Crystal & Space group & System & Method & Result \\
\hline
Sn2InAuCu & P3m1 & - & HISS & mean atomic volume 22.5 Å^3/atom \\
C4H5IN2O & P-1 & under biaxial strain of -4.5% in the (010) plane, other dimensions fixed & r2SCAN+D3(BJ)-ATM & hole effective mass (harmonic mean over directions) 2.692 m_e; energy relative to the unstrained structure 5.535 meV per atom; avg. in-plane stress (+ = tension) -1.962 GPa \\
tetragonal yttrium dicarbide & I4/mmm & under +3.6% shear between [100] and [001] & r2SCAN meta-GGA & electronic DOS in a window of about ±0.2 eV centered on the Fermi energy 0.246 states/eV per atom; average Fermi velocity 9.520 10⁵ m/s; energy relative to the unstrained structure 0.705 meV per atom; shear component of the stress tensor 0.440 GPa \\
ilmenite cadmium metastannate & - & +1% [11-20] uniaxial strain & HSE06 hybrid DFT & ⟨ε_⊥⟩ -0.351 % \\